## BeCdGe₂P₄ in I4̄
HSE06 results
volume: 19.9 Å³ per atom

## SnSi₉(011) in Imm2
r2SCAN results
remark: may be polar
surface energy: 1.31 J/m²

## BeAl₁₅Hf₇AsO₄₀ in P1
r2SCAN0 results
volume: 10.8 Å³ per atom

## AcNi₂B₂(105) in I4/mmm, no spin
PBEsol results
work function: 2.98 eV